* Fe2CoPt5Ni4 (P1, no. 1): DFT (PBEsol) total magnetic moment per atom 1.00 Bohr magnetons per atom
* Fe6In2B (P-62m, no. 189): DFT (r2SCAN) total magnetic moment per atom 1.72 Bohr magnetons per atom
* Pd4Ni, (001)-oriented film, t_film ≈ 9 Å, surface ∥ parent {100}_cubic, outermost Pd → Pt: DFT (r2SCAN) total magnetic moment per atom 0.46 Bohr magnetons per atom
* (110) Ir2CoPt surface (P4mm, no. 99), 5.7 Å thin film: DFT (PBEsol) (remark: doubtful) total magnetic moment per atom 0.35 Bohr magnetons per atom
* (110) Ni2PtF8 surface (C2/m, no. 12), 10.8 Å thin film: DFT (PBEsol) (remark: not the ground state) total magnetic moment per atom 0.36 Bohr magnetons per atom
* MnNiF6 (R-3), (11-20) surface, 4.9 Å film: HISS total magnetic moment per atom 0.62 Bohr magnetons per atom
* Ir3Fe2Ni2 (Cmcm, no. 63): DFT (r2SCAN) total magnetic moment per atom 1.11 Bohr magnetons per atom
* CrAsSe (P213), (001) surface, 6.0 Å film: DFT (PBEsol) total magnetic moment per atom 0.95 Bohr magnetons per atom
* (11-20) CoPt surface (R3m, no. 160), 5.3 Å thin film: BEEF-vdW total magnetic moment per atom 1.09 Bohr magnetons per atom
* (101) Ti4IrCo surface (P4/mmm, no. 123), 11.5 Å thin film: GAM total magnetic moment per atom 0.02 Bohr magnetons per atom
* (110) MgMnRhPt surface (F-43m, no. 216), 8.6 Å thin film: DFT (LDA) total magnetic moment per atom 1.04 Bohr magnetons per atom
* Cr2Ru4BeSn (P4/mmm): hybrid DFT (HSE06) total magnetic moment per atom 0.36 Bohr magnetons per atom
* Ru2AgNi3 (Pm, no. 6): DFT (PBEsol) total magnetic moment per atom 0.29 Bohr magnetons per atom
* (110) Ta2MnFe surface (P4/mmm, no. 123), 6.4 Å thin film: hybrid DFT (HSE06) total magnetic moment per atom 0.70 Bohr magnetons per atom
* CrTi2NbN4 (P2/m, no. 10): DFT (PBEsol) total magnetic moment per atom 0.18 Bohr magnetons per atom
* (110) Rh2NiAl surface (Fm-3m, no. 225), 8.3 Å thin film: DFT (r2SCAN) total magnetic moment per atom 0.52 Bohr magnetons per atom
* Ru2AgCuNi2 (Pm, no. 6): hybrid DFT (HSE06) total magnetic moment per atom 0.94 Bohr magnetons per atom
* Mn6CN2 (P-31m, no. 162): optPBE-vdW total magnetic moment per atom 1.18 Bohr magnetons per atom
* (001) MgTbNi surface (Cmcm, no. 63), 7.9 Å thin film: DFT (PBEsol) total magnetic moment per atom 2.02 Bohr magnetons per atom
* VRhAs, (100)-oriented film, about 12 Å thick, with phosphorus in place of the outermost arsenic: DFT (PBEsol) total magnetic moment per atom 0.06 Bohr magnetons per atom
* Mn8N, (111)-oriented film, thickness: approx. 8 Å: DFT (PBEsol) (remark: doubtful) total magnetic moment per atom 0.40 Bohr magnetons per atom
* (0001) Fe2Ga3 surface (P-3m1, no. 164), 9.8 Å thin film: DFT (r2SCAN) total magnetic moment per atom 0.99 Bohr magnetons per atom
* NbPd8, (100) film, about 8 Å thick ({110} on the underlying cubic axes), with Ni for the outermost Pd: DFT (r2SCAN) total magnetic moment per atom 0.31 Bohr magnetons per atom
* (11-20) IrCo2Pt surface (R-3m, no. 166), 5.3 Å thin film: PBEsol+SOC total magnetic moment per atom 1.16 Bohr magnetons per atom